{"compound": "excess Pd atom in non-crystalline Cu50Ta50", "system": "inserted into the largest voids, then relaxed, average over sites", "method": "RPBE on r2SCAN geometries", "remark": "the same calculation in r2SCAN missed its lab check; a learned potential made the glass; single hops understate the barrier to diffusion", "lowest hopping barrier (single jump) [eV]": 1.22}
{"compound": "excess Pd atom in non-crystalline WSi2", "system": "inserted into the largest voids, then relaxed, average over sites", "method": "DFT-r2SCAN", "remark": "this method missed its lab check; a learned potential made the glass; other atoms move most in some hops; single hops understate the barrier to diffusion", "lowest hopping barrier (single jump) [eV]": 0.89, "dissolution energy at the saddle point of the lowest-barrier hop, relative to bulk Pd [eV]": -0.09}
{"compound": "excess Zr atom in non-crystalline Ru50Zr50", "system": "inserted into the largest voids, then relaxed, average over sites", "method": "DFT-r2SCAN", "remark": "this method missed its lab check; a learned potential made the glass; other atoms move most in some hops; single hops understate the barrier to diffusion", "lowest hopping barrier (single jump) [eV]": 1.15}
{"compound": "excess Ta atom in non-crystalline W36Si14N50", "system": "inserted into the largest voids, then relaxed, average over sites", "method": "RPBE on r2SCAN geometries", "remark": "the same calculation in r2SCAN missed its lab check; a learned potential made the glass; other atoms move most in some hops; the glass settled further at some sites; single hops understate the barrier to diffusion", "lowest hopping barrier (single jump) [eV]": 1.71, "dissolution energy at the saddle point of the lowest-barrier hop, relative to bulk Ta [eV]": 0.79}
{"compound": "an extra Ti atom in amorphous Ni55W45", "system": "relaxed from the largest voids, mean over sites", "method": "DFT-r2SCAN", "remark": "this method missed its lab check; a learned potential made the glass; single hops understate the barrier to diffusion", "lowest hopping barrier (single jump) [eV]": 2.59}
{"compound": "excess Sb atom in non-crystalline Ru72B28", "system": "inserted into the largest voids, then relaxed, average over sites", "method": "PBEsol on r2SCAN geometries", "remark": "the same calculation in r2SCAN missed its lab check; a learned potential made the glass; other atoms move most in some hops; single hops understate the barrier to diffusion", "lowest hopping barrier (single jump) [eV]": 1.90}
{"compound": "an extra Mg atom in amorphous W36Si14N50", "system": "relaxed from the largest voids, mean over sites", "method": "DFT-r2SCAN", "remark": "this method missed its lab check; a learned potential made the glass; other atoms move most in some hops; some hops don't start from their lowest state; single hops understate the barrier to diffusion", "lowest hopping barrier (single jump) [eV]": 1.28, "dissolution energy at the saddle point of the lowest-barrier hop, relative to bulk Mg [eV]": -0.38}
{"compound": "an extra In atom in amorphous W50Si20N30", "system": "relaxed from the largest voids, mean over sites", "method": "RPBE on r2SCAN geometries", "remark": "the same calculation in r2SCAN missed its lab check; a learned potential made the glass; the glass settled further at some sites; other atoms move most in some hops; single hops understate the barrier to diffusion", "lowest hopping barrier (single jump) [eV]": 1.77}